[DFT (r2SCAN)] cubic Co2TaZn (Fm-3m, no. 225): reflectance at a wavelength of 450 nm = 54 %, reflectance at a wavelength of 550 nm = 52 %, reflectance at a wavelength of 633 nm = 50 %, reflectance at a wavelength of 650 nm = 50 %
[DFT (r2SCAN)] Y3Pt2Zn (P4/mmm): Y 4d electron count per atom (filled states) = 2.2, Y 4d-band center vs. E_F (occupied states) = -2.60 eV, Pt 5d electron count per atom (filled states) = 9.0, Pt 5d-band center vs. E_F (occupied states) = -3.49 eV, Zn 3d electron count per atom (filled states) = 9.9, Zn 3d-band center vs. E_F (occupied states) = -7.37 eV